DFT results

## BaSi6N8 (Imm2)
r²SCAN results
Ba 5p electron count per atom (filled states): 6.0
band center ε_5p − E_VBM of occupied Ba states: -11.57 eV
Si 3p electron count per atom (filled states): 1.3
band center ε_3p − E_VBM of occupied Si states: -4.83 eV
N 2p electron count per atom (filled states): 4.6
band center ε_2p − E_VBM of occupied N states: -3.68 eV

## MgBi2 (I4/mmm)
r2SCAN+rVV10 results
mean Bader charge on magnesium atoms: 1.53 e
mean Bader charge on bismuth atoms: -0.77 e

## Ag2MgGaSe4 (I-4)
r2SCAN+rVV10 results
atomic volume: 25 Å3/atom

## C20H22CuN4O8 (P-1)
r2SCAN+rVV10 results
atomic volume: 9 Å3/atom

## Rb3Au3As2 (R-3m)
HSE results
calculated direct gap Eg^dir: 1.89 eV
calculated band gap including spin-orbit coupling: 1.61 eV
calculated spin-orbit-corrected direct band-gap energy: 1.64 eV

## LaVN3 (P1)
r²SCAN results
calculated E_gap: 1.5 eV

## Mg2InCr3S8 (R-3m)
r²SCAN results
ab-plane hole mass: 1.9 m₀
c-axis hole effective mass: 1.8 m₀

## Fe2PdI8 (C2/m)
r2SCAN+U+rVV10 results
electron effective mass m*: 8.40 m₀

## TlBiHgF6 (P-31c)
r²SCAN results
average Bader volume of Tl: 32.6 Å3
average Bader volume of Bi: 18.4 Å3
average Bader volume of Hg: 19.5 Å3
average Bader volume of F: 17.9 Å3

## Mn5O9F (P1)
r2SCAN+U+rVV10 results
effective mass of electrons at an angle of 4° to the crystallographic b axis: 1.3 m₀
electron effective mass at 11° from the normal to the ab plane: 1.8 m₀
electron effective mass at 13° from the a axis: 2.9 m₀

## Sc6GeTe2Se3 (C2/m)
r²SCAN results
plasma frequency ωp: 3.04 eV
√⟨v_F²⟩: 3.96 ×10⁵ m/s
ρ0λ product: 22.1 ×10⁻¹⁶ Ω m²
minimum plasma energy ħω_p: 2.87 eV
ħω_p (max): 3.35 eV
ρλ product along the best axis: 19.0 ×10⁻¹⁶ Ω m²

## CaCu3Al5 (Cmcm)
r²SCAN results
atomic volume: 17 Å3/atom